At the ωB97M-V//ωB97X-D3(BJ) level, the gas-phase dissociation AlMe2Ph⁺ → AlMe2 + Ph⁺ (remark: not checked against measurements) shows a dissociation energy at 0 K of 3.60 eV.

At the ωB97M-V//ωB97X-D3(BJ) level, the gas-phase reaction IrHF⁻ → IrH + F⁻ (remark: not checked against measurements) shows a dissociation energy at 0 K of 3.23 eV.

According to ωB97M-V//ωB97X-D3(BJ), the gas-phase dissociation BCl2(Me-amd)⁻ → BCl2⁻ + Me-amd (Me-amd: N,N'-dimethylacetamidinato) (remark: not checked against measurements) has a dissociation energy at 0 K of 4.08 eV.

At the ωB97M-V//ωB97X-D3(BJ) level, the gas-phase dissociation TaF4(NHMe)⁺ → TaF3(NHMe) + F⁺ (remark: not checked against measurements) shows a dissociation energy at 0 K of 14.39 eV.

At the ωB97M-V//ωB97X-D3(BJ) level, the gas-phase dissociation HfCp2Br2⁺ → HfCp2Br + Br⁺ (remark: not checked against measurements) shows a dissociation energy at 0 K of 7.22 eV.

According to ωB97M-V//ωB97X-D3(BJ), the gas-phase dissociation Ti(vinyl)4⁻ → Ti(vinyl)3⁻ (rearranged) + C2H3 (remark: not checked against measurements; a ground state's spin is unsure) has a dissociation energy at 0 K of 3.28 eV.

According to ωB97M-V//ωB97X-D3(BJ), the dissociation of gas-phase SnFI⁺ into SnF⁺ and I (remark: not checked against measurements) has a dissociation energy at 0 K of 0.81 eV.

According to ωB97M-V//ωB97X-D3(BJ), the gas-phase dissociation BCl3(NH3)⁺ → BCl2(NH3)⁺ + Cl (remark: not checked against measurements) has a dissociation energy at 0 K of 0.51 eV.